Task: estimate the HSE06 on r²SCAN+rVV10 geometries result for a (111) BaTiO3/BaZrO3 perovskite SL (1/1 cation-layer stacking, stress-free) (remark: not checked against measurements).
Answer: ΔE vs. 0.5 BaTiO3 (perovskite) + 0.5 BaZrO3 (perovskite) 0.2 meV per formula unit